Q: What does WC give for a (11-20) film of VTaC2 (about 9 Å thick ({110} on the underlying cubic axes), with Mo for the outermost V)?
A: The density of states within about 0.2 eV of the Fermi level is 0.459 states/eV per atom.

Q: What does LDA give for the (110) tetragonal HfNbC2 surface (P4/mmm, no. 123) (6.8 Å film)?
A: The density of states within about 0.2 eV of the Fermi level is 0.272 states/eV per atom.

Task: estimate the vdW-DF-C09 result for TiNbCN (R3m).
Answer: density of states within about 0.2 eV of the Fermi level 0.348 states/eV per atom

Task: estimate the r²SCAN result for monoclinic TiIrSi2 (P2_1/m, no. 11).
Answer: density of states within about 0.2 eV of the Fermi level 0.478 states/eV per atom

Q: What does PBE+D3(BJ) give for a 2D sheet of monoclinic ZrTiSe2Te2 (Pm, no. 6) (2 layers) (remark: doubtful)?
A: The density of states within about 0.2 eV of the Fermi level is 0.291 states/eV per atom.

Q: What does GGA-PBE give for the (11-20) rhombohedral Pb2CGe surface (R3m, no. 160) (6.2 Å film)?
A: The density of states within about 0.2 eV of the Fermi level is 0.365 states/eV per atom.

Task: estimate the GGA-PBEsol result for the (100) tetragonal CoNi2Si6 surface (I4/mmm, no. 139) (3.8 Å film).
Answer: density of states within about 0.2 eV of the Fermi level 0.431 states/eV per atom

Q: What does GGA-PBEsol give for the (001) cubic disilicon carbide surface (Fd-3m, no. 227) (6.1 Å film)?
A: The density of states within about 0.2 eV of the Fermi level is 0.361 states/eV per atom.

Q: What does r2SCAN+SOC give for the (101) tetragonal Th2Al surface (I4/mcm, no. 140) (4.5 Å film)?
A: The density of states within about 0.2 eV of the Fermi level is 1.513 states/eV per atom.

Task: estimate the LDA result for the (001) cubic indium surface (I-43d, no. 220) (9.0 Å film) (remark: doubtful).
Answer: density of states within about 0.2 eV of the Fermi level 0.464 states/eV per atom

Task: estimate the revPBE result for CuSe2 (Pnnm).
Answer: density of states within about 0.2 eV of the Fermi level 0.499 states/eV per atom

Task: estimate the WC result for the (001) Pt2Mo-type VNi2 surface (Immm, no. 71) (15.0 Å film).
Answer: density of states within about 0.2 eV of the Fermi level 1.084 states/eV per atom

Q: What does GGA-PBE give for tetragonal Ru2Al3 (I4/mmm, no. 139)?
A: The density of states within about 0.2 eV of the Fermi level is 0.270 states/eV per atom.

Task: estimate the GGA-PBEsol result for orthorhombic ordered TaAs0.5P0.5 (Imm2, no. 44).
Answer: density of states within about 0.2 eV of the Fermi level 0.140 states/eV per atom

Task: estimate the LDA result for monoclinic HfZrSe2Te2 (Pm, no. 6).
Answer: density of states within about 0.2 eV of the Fermi level 0.230 states/eV per atom

Q: What does r2SCAN+D3(BJ) give for O1-cobalt dioxide (P-3m1, no. 164)?
A: The density of states within about 0.2 eV of the Fermi level is 0.665 states/eV per atom, the mean Fermi velocity is 1.798 10⁵ m/s, the spin polarisation near the Fermi level is -94.43 % and the largest spin moment on one atom is 0.697 μB.

Task: estimate the revPBE result for the (100) orthorhombic HfTiN surface (Cmmm, no. 65) (3.5 Å film).
Answer: density of states within about 0.2 eV of the Fermi level 0.727 states/eV per atom

Task: estimate the LDA result for the (11-20) surface of HfTiC2 (R-3m) (6.3 Å film) (remark: doubtful).
Answer: density of states within about 0.2 eV of the Fermi level 0.228 states/eV per atom

Task: estimate the GGA-PBEsol result for the (11-20) rhombohedral ZrVWC2 surface (R3m, no. 160) (7.7 Å film).
Answer: density of states within about 0.2 eV of the Fermi level 0.648 states/eV per atom

Q: What does GGA-PBEsol give for the (11-20) trigonal Co2Cu surface (P-3m1, no. 164) (3.7 Å film)?
A: The density of states within about 0.2 eV of the Fermi level is 0.960 states/eV per atom, the spin polarisation near the Fermi level is -64.28 % and the largest spin moment on one atom is 1.849 μB.

Task: estimate the LDA result for tetragonal Ti4CN (I-4m2, no. 119).
Answer: density of states within about 0.2 eV of the Fermi level 0.532 states/eV per atom

Q: What does GGA-PBEsol give for the (001) orthorhombic Ti2CrSi6 surface (C222, no. 21) (19.3 Å film) (remark: doubtful)?
A: The density of states within about 0.2 eV of the Fermi level is 0.574 states/eV per atom.

Task: estimate the rev-vdW-DF2 result for the (100) surface of AgPt3Au2 (C2) (7.0 Å film).
Answer: density of states within about 0.2 eV of the Fermi level 0.857 states/eV per atom

Task: estimate the r²SCAN result for a film, in (100) orientation, of ordered MoSi0.5Ge0.5 (about 10 Å thick).
Answer: density of states within about 0.2 eV of the Fermi level 0.698 states/eV per atom